Simulation summary

Compound	Case	Theory	Distance from Pb to its nearest bonded neighbour at the lowest-energy domain-wall site [Å]	Bader partial charge of the lead atom at its most favorable site at the domain wall [e]	Shortest lead bond in the energetically preferred domain [Å]	Bader atomic charge of Pb in the domain where it is most stable [e]
tetragonal BaTiO₃ with Pb replacing Ba at the 180° domain wall on (100)	with a and b clamped to SrTiO3, charge 0, defect at (0, 0, 0) of the non-polar parent's cell, one defect per 65 Å² of wall	r2SCAN+rVV10	2.56	1.42	2.56	1.42